Simulation summary

Formula; Symmetry; Theory; Sommerfeld coefficient [mJ/(mol K²)]
trigonal PdTeSe; P-3m1; PBEsol with the coupling to phonons; 4.96